cadmium tin arsenide (P-4m2, No. 115)
functional: WC
theoretical occupied-unoccupied gap: 0.000 eV

H2CuSe2O6 (P21/c)
functional: LC-ωPBE
remark: not the ground state
theoretical occupied-unoccupied gap: 8.733 eV
highest spin moment of any atom: 0.769 μB

NaLuPd6O8 (Pm-3, No. 200)
functional: DFT (LDA)
theoretical occupied-unoccupied gap: 0.000 eV

Ga4PAsSb2 (I-4, No. 82), Te_P defect, 1 in 4
functional: DFT (LDA)
theoretical occupied-unoccupied gap: 0.000 eV

ZrSnS2Se2 (P-1, No. 2), Al_Sn defect, 1 in 4
functional: r²SCAN+D3(BJ)
theoretical occupied-unoccupied gap: 0.000 eV

InGa3P2Sb2 (P-4m2, No. 115), B_Ga defect (next to 4 Sb), 1 in 12
functional: optB88-vdW
theoretical occupied-unoccupied gap: 0.000 eV

stannite-type Cu2ZnSiTe4, Sb_Zn defect, 1 in 4
functional: hybrid DFT (HSE06)
theoretical occupied-unoccupied gap: 0.000 eV

hexagonal gallium telluride, In_Te defect, 1 in 16
functional: BEEF-vdW
theoretical occupied-unoccupied gap: 0.000 eV

SnSi3 (P-4m2, No. 115), Al_Sn defect (site 2 of 2), 16.7% Al
functional: DFT (r2SCAN)
theoretical occupied-unoccupied gap: 0.000 eV

Pb5Sn2Se7 (P-1, No. 2), V_Se[0] defect (next to 5 Pb and 1 Sn), 28-atom cell
functional: vdW-DF3-opt1
theoretical occupied-unoccupied gap: 0.000 eV

Sr2MnAsO6 (I4/m, No. 87), V_O[0] defect (site 1 of 2), 40-atom cell
functional: HISS
theoretical occupied-unoccupied gap: 0.191 eV
total magnetization of the cell: 18 μB
highest spin moment of any atom: 4.109 μB

Cd3Hg3S4Te2 (P3m1)
functional: hybrid DFT (HSE06)
theoretical occupied-unoccupied gap: 0.024 eV